Computed values

We ran DFT-r2SCAN on the (001) surface of Hf3Co2Zn3 (Cmcm) and found that its surface energy is 1.7 J/m².
When an Au₃BaLi₂(100) slab (Cmcm, #63) is calculated with r2SCAN+rVV10, the surface energy is 0.8 J/m².
We ran DFT-r2SCAN on the (10-10) surface of Ca3Pt2 (R-3) and found that its surface energy is 0.8 J/m².
We ran DFT-r2SCAN on a double perovskite MnNiLa₂O₆(10-1) slab (P2₁/c, #14) and found that its surface energy is 1.5 J/m².
We ran DFT (LDA) on a C54 TiGe₂(101) slab and found that its surface energy is 1.7 J/m².
We ran r2SCAN+rVV10 on the (100) surface of C6H8N4S (C2/c) and found that its surface energy is 0.1 J/m².
We ran r2SCAN+rVV10 on a Bi₂SnHg(101) slab (Pmmn, #59) (remark: perhaps lowered by a distortion) and found that its surface energy is 0.5 J/m².
We ran DFT-r2SCAN on the (100) surface of Sr3CaTi4O12 (Pm) and found that its surface energy is 1.2 J/m².
We ran DFT-r2SCAN on an In₂AsTe(001) slab (P4/mmm, #123) (remark: perhaps lowered by a distortion) and found that its surface energy is 0.2 J/m².
When a Hf₄N₅(100) slab (I4/m, #87) is calculated with DFT-r2SCAN, the surface energy is 1.7 J/m².
We ran DFT-r2SCAN on a Cu₃RhMg₂(0001) slab (R-3m, #166) and found that its surface energy is 1.4 J/m².
When the (01-15) surface of Co3Al4 (R-3m) is calculated with DFT-r2SCAN, the surface energy is 2.1 J/m².
When a Cu₃CaS₃(0001) slab (R-3, #148) is calculated with DFT-r2SCAN, the surface energy is 0.3 J/m².
When the (112) surface of SrMg6Al2 (P4/mmm) is calculated with r2SCAN+rVV10, the surface energy is 0.8 J/m².
When the (010) surface of Ba8Sr7Bi8In8TiO48 (P1) is calculated with DFT-r2SCAN (remark: may be polar), the surface energy is 0.9 J/m².
When the (20-21) surface of Cs3P2I9 (P-3m1) is calculated with r2SCAN+rVV10, the surface energy is 0.2 J/m².
When a Ga₂Mg₂BaN₄(40-1) slab (Cm, #8) is calculated with DFT-r2SCAN, the surface energy is 1.1 J/m².
We ran DFT-r2SCAN on the (111) surface of Mn5Ir (Cmmm) and found that its surface energy is 2.0 J/m².
When a Cu₃Ac(30-31) slab (P6₃/mmc, #194) is calculated with DFT-r2SCAN, the surface energy is 1.0 J/m².
When a MnHg₃Ag₈Ge₄O₁₆(010) slab (Imm2, #44) is calculated with DFT-r2SCAN (remark: perhaps lowered by a distortion), the surface energy is 0.6 J/m².
We ran DFT-r2SCAN on a Nb₄HfC₄(310) slab (I4/m, #87) and found that its surface energy is 1.9 J/m².
When the (010) surface of ZnInGeAs3 (Cm) is calculated with DFT-r2SCAN, the surface energy is 0.6 J/m².
We ran DFT-r2SCAN on a ZnNi₆Mn(101) slab (P4/mmm, #123) and found that its surface energy is 2.3 J/m².
We ran DFT-r2SCAN on a BaAsF₁₀B(112) slab (Pnma, #62) and found that its surface energy is 0.3 J/m².